According to r²SCAN, the (100) surface of TbOCl in P4/nmm (3.9 Å film) has a surface energy γ of 0.4 J m-2.
At the SevenNet-l3i5 (machine-learned potential) level, a neutral N interstitial in Co2AlGe2 in P-3m1 (30-atom cell, from the pure elements) shows a defect formation energy of 1.4 eV.